Computed values

Crystal; System; Method; Remark; ¹⁷O quadrupole coupling constant (C_Q) [MHz]
amorphous InGaZnO4 generated with a cooling rate of 3 K/ps; "O atom (bonded to 2 In, 1 Ga and 1 Zn; to 2 In and 1 Ga without the defect; 2.05 Å from the defect) at an O vacancy (charge 0; the missing O was bonded to 2 In and 1 Zn; nearest metals In at 1.8 Å, In at 1.9 Å, Zn at 2.0 Å, Ga at 3.0 Å and Zn at 3.4 Å)"; LAK on r²SCAN geometries; "such values missed their lab check; a learned potential made the glass"; 2.70